Ba3Lu4O9 (space group R3)
functional: GGA-PBEsol
E_f: -3.30 eV/atom

Sc6RuTe2 (space group No. 189)
functional: MS-B86bl
E_f: -0.73 eV/atom